When InSc5N6 (P-6m2) is calculated with B3LYP, the computed band gap is 2.63 eV.
When GeSi3O8 (P3, no. 143) is calculated with HSE06@PBE, the computed band gap is 6.30 eV.
When RbCaInP2 (P-4m2) (-1.2% biaxial strain in the (001) plane) is calculated with PBE, the computed band gap is 0.78 eV.
When Zn3CaO4 (Pm, no. 6) is calculated with PBE0@PBE, the computed band gap is 3.64 eV.
When TiYO3 (Pm-3m, no. 221) (using the YAlO3 cell parameters) is calculated with PBEsol+U, the computed band gap is 0.00 eV. Experimentally, unstrained TiYO3 (phase not stated) has a band gap of 1.0 eV (Mott insulating phase, approximate).
We ran r2SCAN on beta-CsCl and found that its computed band gap is 5.47 eV. When CsCl (Pm-3m) is measured, the band gap is 8.2 eV.
When 2H-AlP is calculated with HSE03, the computed band gap is 2.50 eV. In the lab, AlP (zincblende, F-43m) shows a band gap of 2.4 eV (indirect).
When ScInPBr (P4mm, no. 99) is calculated with LDA, the computed band gap is 0.00 eV.
When chalcostibite-type CuSbSe2 (biaxial ε∥ = +1.5%, (001) plane) is calculated with HSE06, the computed band gap is 1.20 eV. Measurements on unstrained CuSbSe2 (Pnma) find a band gap of 1.09 eV (approximate value).
We ran PBE on HfSiC2 (P6_3mc, no. 186) and found that its computed band gap is 1.08 eV.
We ran PBE+D3(BJ) on MgSiO3 (C2/m, no. 12) and found that its computed band gap is 4.69 eV. Measurements on MgSiO3 (enstatite, Pbca) find a band gap of 8.8 eV (300 K, normal-incidence specular reflectance).
When In2Si2O7 (C2/m) is calculated with PW91, the computed band gap is 2.71 eV.